| Crystal | Theory | Remark | Result |
|---|---|---|---|
| gas-phase reaction S(NEtMe)2 → SH(NEtMe) + MeN=CHMe | PBE0-D3(BJ) | not checked against measurements | enthalpy of reaction at 298 K 48.2 kJ mol⁻¹; entropy of reaction at 298 K and 1 bar 182 J/(mol K) |
| gas-phase protolysis ZnCl2 + HN(CH3)2 → Zn(N(CH3)2)Cl + HCl | PBE0-D3(BJ)//ωB97X-D3(BJ) | - | ΔH_rxn at 298 K 114.3 kJ mol⁻¹ |
| gas-phase reaction PI3 + NH3 → PI2(NH2) + HI | ωB97M-V//PBE0-D3(BJ) | not checked against measurements | enthalpy of reaction at 298 K 10.5 kJ mol⁻¹; reaction Gibbs energy, ΔrG, at T = 298 K and p = 1 bar 7 kJ mol⁻¹; reaction Gibbs energy, ΔrG, at T = 500 K and p = 1 bar 4 kJ mol⁻¹; reaction Gibbs energy, ΔrG, at T = 700 K and p = 1 bar -1 kJ mol⁻¹ |
| ligand-exchange pathway from ZrCl4 + Al(CH3)3 to Zr(CH3)Cl3 + Al(CH3)2Cl in the gas phase | CCSD(T)//ωB97X-D3(BJ) | not checked against measurements | ΔH_rxn at 298 K 13.3 kJ mol⁻¹ |
| gas-phase reaction MoCpEt(CO)3 + NH3 → MoCp(NH2)(CO)3 + C2H6 | ωB97M(2)//PBE0-D3(BJ) | not checked against measurements | enthalpy of reaction at 298 K -1.7 kJ mol⁻¹ |
| gas-phase reaction CO2 → CO + O | ωB97M(2)//PBE0-D3(BJ) | not checked against measurements | enthalpy of reaction at 298 K 531.2 kJ mol⁻¹ |
| RhCl(CO)2 + CH3OH → RhH(CH3O)Cl(CO)2 (gas phase, oxidative addition) | ωB97M-V//ωB97X-D3(BJ) | this method missed its lab check on transition metals' reaction enthalpies | ΔH_rxn at 298 K 34.4 kJ mol⁻¹; ΔrG(100 °C, 1 bar) 97.1 kJ mol⁻¹; ΔrG(200 °C, 1 bar) 114.0 kJ mol⁻¹; ΔrG(300 °C, 1 bar) 130.6 kJ mol⁻¹; ΔrG(400 °C, 1 bar) 147.0 kJ mol⁻¹ |
| the gas-phase ligand exchange BBr3 + Zn(C2H5)2 → BBr2CH2CH3 + Zn(C2H5)Br | CCSD(T)//ωB97X-D3(BJ) | not checked against measurements | ΔH_rxn at 298 K -133.8 kJ mol⁻¹ |